First-principles data

1. Tl4PuO5 (thallium plutonium oxide) (I4/m, No. 87): r2SCAN+U nearest neighbours (Pu–O) 2.01 Å, nearest neighbours (Tl–O) 2.55 Å
2. Ti2NiPt2CuAl2 (P-4m2, No. 115): r²SCAN nearest neighbours (Ti–Ni) 2.62 Å, nearest neighbours (Ti–Pt) 2.62 Å, nearest neighbours (Ni–Al) 2.63 Å, nearest neighbours (Pt–Al) 2.63 Å, nearest neighbours (Cu–Al) 2.64 Å
3. GeO2 (Pna21): r²SCAN nearest neighbours (Ge–O) 1.74 Å
4. Sc-Ni compound Sc3Ni2 (R-3, No. 148): r²SCAN nearest neighbours (Ni–Ni) 2.48 Å, nearest neighbours (Sc–Ni) 2.58 Å
5. HfMoC2 (hafnium molybdenum carbide) (R3m, No. 160): r²SCAN nearest neighbours (Mo–C) 2.18 Å, nearest neighbours (Hf–C) 2.23 Å
6. Y2Sc2Sn2C (yttrium scandium tin carbide) (I4/mmm, No. 139): r²SCAN nearest neighbours (Sc–C) 2.26 Å, nearest neighbours (Y–C) 2.50 Å, nearest neighbours (Sc–Sn) 3.11 Å
7. W2RuB2 (tungsten ruthenium boride) (Pnnm, No. 58): r²SCAN nearest neighbours (B–B) 1.86 Å, nearest neighbours (Ru–B) 2.18 Å, nearest neighbours (W–B) 2.29 Å
8. Sr2TiF7 (P21/c): r2SCAN+U nearest neighbours (Ti–F) 1.99 Å, nearest neighbours (Sr–F) 2.44 Å
9. LaNbRu (P4/nmm): r²SCAN nearest neighbours (Nb–Ru) 2.58 Å, nearest neighbours (La–Ru) 3.01 Å
10. CrRuF6 (chromium ruthenium fluoride) (R-3, No. 148): r2SCAN+U nearest neighbours (Cr–F) 1.92 Å, nearest neighbours (Ru–F) 1.99 Å
11. Li2La2Sb2O (I4/mmm): r²SCAN nearest neighbours (Li–O) 2.30 Å, nearest neighbours (La–O) 2.33 Å, nearest neighbours (Li–Sb) 3.15 Å
12. NdNi4Si (neodymium nickel silicide) (Cmmm, No. 65): r²SCAN nearest neighbours (Ni–Si) 2.35 Å, nearest neighbours (Nd–Ni) 2.81 Å
13. Sc2GeP (R-3m, No. 166): r²SCAN nearest neighbours (Sc–P) 2.62 Å, nearest neighbours (Sc–Ge) 2.81 Å
14. Ca2EuRuO6 (calcium europium ruthenium oxide) (Pc, No. 7): r²SCAN nearest neighbours (Ru–O) 1.94 Å, nearest neighbours (Ca–O) 2.24 Å, nearest neighbours (Eu–O) 2.30 Å
15. CuHg2NiF8 (copper mercury nickel fluoride) (P-1, No. 2): r2SCAN+U nearest neighbours (Cu–F) 1.90 Å, nearest neighbours (Ni–F) 1.96 Å, nearest neighbours (Hg–F) 2.25 Å
16. Ti-Ta-Al compound TiTa2Al (P4/mmm, No. 123): r²SCAN nearest neighbours (Ta–Ta) 2.77 Å, nearest neighbours (Ti–Al) 2.77 Å